When the (331) facet of zinc blende gallium(III) nitride in F-43m is calculated with r2SCAN (remark: may be polar), the surface energy σ is 2.6 J m⁻². When the (101) facet of Zn9Ni2Ba in I4_1/amd (ISPIN = 1) is calculated with r2SCAN, the surface energy σ is 1.0 J m⁻². We ran r2SCAN on the (321) facet of IrZr3 in I-42m and found that its surface energy σ is 1.8 J m⁻². We ran r2SCAN on the (0001) facet of lithium hexafluoroplumbate(IV) in P-31m and found that its surface energy σ is 0.5 J m⁻². When the (210) facet of BiCa3P in Pm-3m is calculated with r2SCAN+rVV10 (remark: perhaps lowered by a distortion), the surface energy σ is 0.7 J m⁻². When the (101) facet of Al4C2SeS in I-4 is calculated with r2SCAN, the surface energy σ is 1.5 J m⁻². We ran r2SCAN on the (113) surface of Ba2MgO3 in Fddd (remark: perhaps lowered by a distortion) and found that its surface energy σ is 0.2 J m⁻². When the (10-13) facet of NaK2Cl3 in P-3m1 is calculated with r2SCAN, the surface energy σ is 0.2 J m⁻². When the (110) surface of CuAuSn in I4/mmm is calculated with r2SCAN+rVV10, the surface energy σ is 1.0 J m⁻². When the (01-1) facet of Li2SbSe3 in P-1 is calculated with r2SCAN, the surface energy σ is 0.2 J m⁻². When the (0001) surface of RbK2Ag3Sb2 in R-3m is calculated with r2SCAN+rVV10 (remark: may be polar), the surface energy σ is 0.5 J m⁻². We ran r2SCAN on the (20-21) facet of GaTa4C3 in P6_3/mmc and found that its surface energy σ is 2.5 J m⁻². We ran r2SCAN on the (112) surface of Ir4ZnAl3 in Pmmm and found that its surface energy σ is 2.3 J m⁻². When the (01-11) surface of Li6PdZn2 in R-3m is calculated with r2SCAN, the surface energy σ is 0.7 J m⁻². We ran r2SCAN on the (11-23) surface of Cu2Cr3TiS8 in R-3m and found that its surface energy σ is 0.8 J m⁻². We ran r2SCAN on the (001) facet of Ti6LaO12 in C2/m and found that its surface energy σ is 0.8 J m⁻².